Simulation summary

Crystal & Space group & System & Method & Result \\
\hline
orthorhombic SnSr$_2$ & Pnma, orthorhombic & calculated at 600 K & DFT-r2SCAN & phonon thermal conductivity along the a axis 0.58 W/mK; lattice thermal conductivity along [010] 0.59 W/mK; phonon thermal conductivity parallel to c 0.60 W/mK \\
monoclinic TiGe$_2$O$_6$ & C2/c, monoclinic & calculated at 600 K & DFT-r2SCAN & phonon thermal conductivity along the a axis 1.5 W/mK; lattice thermal conductivity along [010] 1.5 W/mK; phonon thermal conductivity parallel to c 2.4 W/mK \\
Hg2Ni2OF6 & Fd-3m & at 300 K & r²SCAN+U & lattice thermal conductivity (k$_L$) 3.4 W/mK; lattice contribution to thermal conductivity in the isotopically pure limit 3.4 W/mK; lattice thermal conductivity at a crystallite size of 100 nm 2.5 W/mK; thermal diffusivity due to phonons 1.2 mm²/s; isochoric heat capacity Cv 2.83 MJ/(m³ K); anharmonic phonon line width in % of frequency (heat-capacity-weighted average) 3.2 \\
tetragonal LaHO & P4/nmm, tetragonal & calculated at 300 K & DFT-r2SCAN & phonon thermal conductivity along the a axis 13 W/mK; lattice thermal conductivity along [010] 13 W/mK; phonon thermal conductivity parallel to c 11 W/mK \\
hexagonal elpasolite AlNaCs$_2$F$_6$ & R-3m, rhombohedral & calculated at 300 K & DFT-r2SCAN & lattice thermal conductivity (k$_L$) 1.4 W/mK; lattice contribution to thermal conductivity in the isotopically pure limit 1.4 W/mK; lattice thermal conductivity at a crystallite size of 100 nm 1.1 W/mK; thermal diffusivity due to phonons 0.63 mm²/s; isochoric heat capacity Cv 2.18 MJ/(m³ K); anharmonic phonon line width in % of frequency (heat-capacity-weighted average) 4.0 \\
Ba3Sc2Bi4 & C2/m & at 300 K & r²SCAN+rVV10 & phonon thermal conductivity along the a axis 0.81 W/mK; lattice thermal conductivity along [010] 1.6 W/mK; phonon thermal conductivity parallel to c 0.74 W/mK \\
Ga2SiO4F2 & Pnma & at 600 K & DFT-r2SCAN & phonon thermal conductivity along the a axis 6.0 W/mK; lattice thermal conductivity along [010] 5.4 W/mK; phonon thermal conductivity parallel to c 5.7 W/mK \\
cubic ZrRu$_2$Ge & Fm-3m, cubic & calculated at 300 K & DFT-r2SCAN & lattice thermal conductivity (k$_L$) 18 W/mK; lattice contribution to thermal conductivity in the isotopically pure limit 23 W/mK; lattice thermal conductivity at a crystallite size of 100 nm 13 W/mK; thermal diffusivity due to phonons 7.2 mm²/s; isochoric heat capacity Cv 2.55 MJ/(m³ K); anharmonic phonon line width in % of frequency (heat-capacity-weighted average) 0.36 \\